Computed values

According to HSE, W_Ga-H complex near the a-HfO2/a-InGa3Zn2O8 interface (4.0 Å into the amorphous InGa3Zn2O8 from interface 1) (remark: one site in one model; includes a wider rearrangement of the stack; not checked against measurements) has an energy released on binding a free H atom, with the Fermi level at the valence-band maximum of amorphous InGa3Zn2O8 of 5.92 eV, a binding energy with respect to atomic H (positive = exothermic binding) at EF = EV + Eg/2 of amorphous InGa3Zn2O8 of 4.49 eV and an Eb(H) at EF = EC of a-InGa3Zn2O8 (vs. free H atom, Eb > 0 means bound) of 3.06 eV.
According to HISS, a Si dangling bond (backed by two Si and one Ge) with added H near the interface of HfO2/SiO2 on Si0.5Ge0.5(001) strained to Si (0.6 Å into the Si0.5Ge0.5 from interface 4, the lower (001) face of Si0.5Ge0.5 against SiO2) (remark: one site in one model; a lower structure may be missing; the same calculation in HSE06 missed its lab check) has a hydrogen binding energy (positive when bound, relative to the free atom) for a charge-conserving reaction at q = 0 of 3.38 eV, an Eb vs. free H atom (EF = EV of Si0.5Ge0.5, positive when bound) of 3.38 eV, an energy cost of removing the bound H as a free atom with EF at mid-gap of Si0.5Ge0.5 of 3.38 eV and a hydrogen binding energy referenced to the isolated atom in the n-type limit (Fermi energy at the CBM of Si0.5Ge0.5, positive if favorable) of 2.99 eV.
According to HSE, O vacancy with added H near the amorphous Al2O3/amorphous InGaZn4O7 interface (2.2 Å into the amorphous InGaZn4O7 from interface 1) (remark: one site in one model; a lower structure may be missing; the passivant doesn't stay bonded at the defect; not checked against measurements) has a hydrogen binding energy (positive when bound, relative to the free atom) for a charge-conserving reaction at q = +2 of 2.58 eV.
According to HSE, O vacancy with added H near the amorphous HfO2/amorphous InGaZn4O7 interface (5.4 Å into the amorphous HfO2 from interface 1) (remark: one site in one model; not checked against measurements) has a hydrogen binding energy (positive when bound, relative to the free atom) for a charge-conserving reaction at q = +1 of 3.83 eV.
According to HSE, an O vacancy with added H near the interface of amorphous Al2O3 on amorphous InGaZnO4 (0.2 Å into the amorphous InGaZnO4 from interface 1) (remark: one site in one model; a lower structure may be missing; not checked against measurements) has an Eb(H) at EF = EC of a-InGaZnO4 (vs. free H atom, Eb > 0 means bound) of 2.79 eV.
According to HSE, a normal Si-Si bond with added hydrogen near the Si(001)/SiO2 interface in model 3 (1.6 Å into the Si from interface 1) (remark: one site in one model; the defect moves or rebonds away from this site; not checked against measurements) has a hydrogen binding energy (positive when bound, relative to the free atom) for a charge-conserving reaction at q = +1 of 3.10 eV and a H binding energy with respect to the isolated atom, Fermi energy at the valence-band edge of Si (positive if binding is favourable) of 2.10 eV.
According to HISS, a C dangling bond with three Si neighbors and an added H atom near the polar 4H-SiC/SiO2 interface in model 2 (1.0 Å into the 4H-SiC from interface 2, the C face, (000-1), of 4H-SiC against SiO2) (remark: one site in one model; a lower structure may be missing; the same calculation in HSE06 missed its lab check) has a hydrogen binding energy (positive when bound, relative to the free atom) for a charge-conserving reaction at q = 0 of 4.40 eV, an Eb(H) (free-atom reference, EF = EV of 4H-SiC, positive if bound) of 4.40 eV, an E_bind(H) (isolated-atom reference, exothermic positive, EF at midgap of 4H-SiC) of 4.40 eV and an Eb vs. free H atom (EF = Ec of 4H-SiC, > 0 if bound) of 2.72 eV.
At the HISS level, O vacancy with added H near the amorphous Al2O3/amorphous InGa3Zn2O8 interface (1.1 Å into the amorphous InGa3Zn2O8 from interface 1) (remark: one site in one model; a lower structure may be missing; the passivant doesn't stay bonded at the defect; includes a wider rearrangement of the stack; an unsure charge correction; not checked against measurements) shows an energy released on binding a free H atom, with the Fermi level at the valence-band maximum of amorphous InGa3Zn2O8 of 6.45 eV, a binding energy with respect to atomic H (positive = exothermic binding) at EF = EV + Eg/2 of amorphous InGa3Zn2O8 of 4.54 eV and an Eb(H) at EF = EC of a-InGa3Zn2O8 (vs. free H atom, Eb > 0 means bound) of 2.64 eV.
At the r²SCAN level, the Zn-for-In substitution with H introduced near the bixbyite In2O3(001)/amorphous Al2O3 heterointerface (3.9 Å into the bixbyite In2O3 from interface 1) (remark: one site in one model; not checked against measurements) shows an energy released on capturing an isolated hydrogen atom from vacuum (EF − EV = 0 in bixbyite In2O3) of 4.81 eV, an Eb vs. free H atom (EF = Ev + Eg/2 in bixbyite In2O3, > 0 if bound) of 4.23 eV and an E_bind(H) (isolated-atom reference, exothermic positive, EF = E_CBM of bixbyite In2O3) of 3.40 eV.
At the HISS level, O vacancy with added H near the amorphous HfO2/amorphous In2O3 interface (2.4 Å into the amorphous In2O3 from interface 1) (remark: one site in one model; a lower structure may be missing; the passivant doesn't stay bonded at the defect; includes a wider rearrangement of the stack; not checked against measurements) shows an energy released on binding a free H atom, with the Fermi level at the valence-band maximum of amorphous In2O3 of 5.64 eV, a binding energy with respect to atomic H (positive = exothermic binding) at EF = EV + Eg/2 of amorphous In2O3 of 4.16 eV and an Eb(H) at EF = EC of a-In2O3 (vs. free H atom, Eb > 0 means bound) of 2.68 eV.
At the HISS level, oxygen-vacancy–hydrogen complex near the amorphous SiO2/amorphous InGaZnO4 interface (model no. 2) (1.8 Å into the amorphous SiO2 from interface 2) (remark: one site in one model; the passivant doesn't stay bonded at the defect; its depth differs with its charge; not checked against measurements) shows an energy released on binding a free H atom, with the Fermi level at the valence-band maximum of amorphous InGaZnO4 of 5.31 eV and a binding energy with respect to atomic H (positive = exothermic binding) at EF = EV + Eg/2 of amorphous InGaZnO4 of 3.53 eV.
According to HISS, a Ge dangling bond (backed by two Si and one Ge) with added H near the interface of SiO2 on relaxed Si0.25Ge0.75(001) (1.4 Å into the Si0.25Ge0.75 from interface 1) (remark: one site in one model; a lower structure may be missing; the same calculation in HSE06 missed its lab check) has a hydrogen binding energy (positive when bound, relative to the free atom) for a charge-conserving reaction at q = 0 of 3.16 eV, an Eb vs. free H atom (EF = EV of Si0.25Ge0.75, positive when bound) of 3.10 eV, an energy cost of removing the bound H as a free atom with EF at mid-gap of Si0.25Ge0.75 of 3.16 eV and a hydrogen binding energy referenced to the isolated atom in the n-type limit (Fermi energy at the CBM of Si0.25Ge0.75, positive if favorable) of 2.82 eV.